First-principles data

vdW-DF-cx predicts that Mg2RuGa (P6_3/mmc) has an average DOS within approximately ±0.2 eV of the Fermi level of 0.502 states/eV per atom.
r2SCAN meta-GGA gives RuCuGa (P4/nmm) an average DOS within approximately ±0.2 eV of the Fermi level of 0.588 states/eV per atom.
r2SCAN meta-GGA predicts that MgGeN2 (Cm) has an average electron effective mass of 0.23 m0.
HISS predicts that SrPt3In2 (P6/mmm) has an elastic constant C33 of 284.3 GPa, an elastic constant C44 of 54.24 GPa, a Hill-averaged Poisson ratio of 0.283, a polycrystalline longitudinal sound velocity of 4.094 km s⁻¹, a speed of sound (shear waves, polycrystal) of 2.253 km s⁻¹ and a Debye temperature ΘD from the average sound velocity of 271.9 K.
r²SCAN+D3(BJ)-ATM predicts that 2H-AgAlO2 has a lowest zone-center optical phonon frequency (negative if imaginary) of 44.76 cm⁻¹, a mean electronic dielectric constant ε∞ of 5.319, a zero-frequency electronic refractive index (directional average) of 2.306 and a signed birefringence (nε − nω) of -0.107.
MACE-MPA-0 (machine-learned potential) predicts that Ga5In3P8 (P3m1) has a volume per atom of 23.1 Å³ per atom.
HSE06 hybrid DFT gives CsBiS2 (R-3m) a calculated VBM–CBM gap of 1.94 eV. In experiments on CsBiS2 (β, CsSbS2 type, P21/c), the band gap is 1.43 eV.
r2SCAN meta-GGA predicts that LaTaO4 (I41/a) (+1.2% biaxial strain in the (001) plane) has a calculated VBM–CBM gap of 5.14 eV.